Calculated properties

Q: What does optB88-vdW give for Sr2BN2F (Pnma)?
A: The theoretical maximum gap around the Fermi energy is 2.568 eV and the theoretical highest occupied to lowest unoccupied eigenvalue gap is 2.568 eV.

Q: What does WC give for the (10-10) surface of Ca3PdAl3Ge2 (P-62m) (6.0 Å film)?
A: The work function Φ is 2.77 eV.

Q: What does PBEsol give for ordered Cd0.25Zn0.625Hg0.125S0.25Te0.75 (Amm2)?
A: The CBM effective mass is 0.07 m_0.

Q: What does HSE06 give for a slab cut parallel to the (110) plane of Cs2In2As2S (film thickness ~12 Å, plane indexed on the ordered lattice, Rb replacing the outermost Cs atoms)?
A: The electron affinity is 2.23 eV.

Q: What does PBEsol give for the (110) surface of VW2GeSi5 (I4mm) (9.0-Å-thick slab)?
A: The theoretical Eg is 0.00 eV.

Q: What does r2SCAN+SOC give for RhPt (P4/nmm)?
A: The DOS within ~0.4 eV of EF is 1.398 states/eV per atom.

Q: What does HSEsol give for the (010) surface of VPd11 (Cmmm) (5.8-Å-thick slab)?
A: The DOS within ~0.2 eV of EF is 0.726 states/eV per atom.

Task: estimate the r2SCAN+D3(BJ) result for NbS2 (R3m).
Answer: a 3.357 Å, lattice parameter c 53.21 Å, ρ 4.519 g cm⁻³, average nearest-neighbor distance ⟨dNN⟩ 2.471 Å and mean interlayer distance 5.912 Å
In experiments on NbS2 (phase not stated), the density is 4.4 g/cm³.

Task: estimate the PET-MAD-S 1.6 (machine-learned potential) result for the (010) surface of LaY5Sb6 (C2/m) (6.5-Å-thick slab).
Answer: γ_surf 1.22 J m⁻²

Task: estimate the r2SCAN+SOC result for the (100) surface of HfTi2C (Cmmm) (11.4-Å-thick slab).
Answer: DOS within ~0.2 eV of EF 0.938 states/eV per atom

Q: What does LDA give for the (100) surface of ordered ZnSe0.4Te0.6 (Imm2) (6.3-Å-thick slab)?
A: The ionization potential (IP) is 5.58 eV.

Q: What does MACE-MPA-0 (machine-learned potential) give for a neutral B interstitial in IrIn5 (I4/mcm) (24-atom cell, Ir-rich)?
A: The formation energy is 2.31 eV.